DFT results

(1 0 0)-oriented monoclinic Rb2Ni(SeO4)2·6H2O surface (space group #14), terminated by O over O and RbH3, from the bulk band edges by r2SCAN+U => ionization potential 6.86 eV
cristobalite-type BPO4 (space group #82), H at an interstitial site (H_i), in the growth that favours it most by r2SCAN with HSE06 band edges => defect formation energy at mid-gap 2.41 eV
Cu3V1.5P0.5O8 (space group #2), random alloy by r2SCAN => mixing enthalpy 4.0 meV/atom, interaction parameter Ω 0.139 eV per shared site, net spin magnetic moment per atom 0.00 Bohr magnetons per atom, crystallographic density Dx 4.48 g cm⁻³, (V − V_Vegard)/V_Vegard 0.1 %
(1 0 1)-oriented orthorhombic Ba-Pt-Ag compound Ba2Pt2Ag surface (space group #71), terminated by half a plane of Ag over Ba by r2SCAN => mean in-plane tensile surface stress 1.4 N/m
AgCuGeSe3 (space group Cc), (110) surface, ending in half a plane of Cu over Se by r2SCAN => average surface energy 0.31 J/m2, average of the principal surface stresses (mean of both faces, tension positive) 0.0 N/m
(1 1 0)-oriented columbite NiNb2O6 surface, terminated by O over O and NiNb by r2SCAN+U => surface energy σ 1.20 J/m2
SrLa2IrO6 (space group P21/c), (010) surface, ending in O over O and LaO by r2SCAN => mean in-plane tensile surface stress 0.8 N/m
La2W2O9 (space group P-1), V on W's site, site 2i at 0.34 0.35 0.8 by r2SCAN with HSE06 band edges => emission FWHM at room temperature for electron capture in charge state 0 0.73 eV
alpha-quartz SiO2 (space group P3221), C on Si's site next to a vacancy of Si by HSE06 (remark: the host may rearrange around C_Si–v_Si(-1); C_Si–v_Si can rearrange into a lower defect) => pairing energy for (C_Si-V_Si)⁻¹ formed from C_Si⁰ + V_Si⁻¹ (positive if bound) 1.07 eV
(2 0 3)-oriented monoclinic Hf-Nb compound HfNb8 surface (space group #12), terminated by HfNb8 over HfNb8 by r2SCAN => surface energy σ 2.17 J/m2
hexagonal Ga(IO3)3 (space group #173), O-site vacancy (V_O), site 6c at 0.05 0.22 0.89 by r2SCAN with HSE06 band edges (remark: further charges may be stable) => zero-phonon line for electron capture in charge state +2 3.16 eV, dFC (electron capture, initial charge state +2) 1.80 eV, ⟨ħω⟩ (e⁻ capture, initial q = +2) 24 meV, lower bound to the Huang-Rhys S factor for electron capture at a centre in charge state +2 76.5, classical activation energy for non-radiative electron capture by a centre of charge +2 0.26 eV, emission maximum assuming radiative electron capture by a center of charge +2 1.36 eV
(1 1 0)-oriented L12 Pt3Zn surface, terminated by half a plane of Pt over PtZn by r2SCAN => surface energy σ 1.77 J/m2